Calculated properties

DFT (r2SCAN) gives MgZrPd2 in P63/mmc an energy of formation of -0.7 eV/atom.

DFT (PBEsol) predicts that Fe3Co4Ni5 in Pmm2 (+0.5% biaxial strain in the (001) plane) has a lattice constant a of 3.502 Å, a lattice constant b of 3.503 Å, a lattice constant c of 10.37 Å, a density of 9.093 g/cm³, a mean distance to the nearest neighbour of 2.449 Å and a shortest distance from Fe to its first shell of neighbours of 2.441 Å.

sX-LDA gives CsKLaBiTe4 in P2/m a theoretical band gap of 1.6 eV.

DFT (LDA) gives Ni3Ag in Pmm2 an orbital moment of the most magnetic element of 0.048 μB.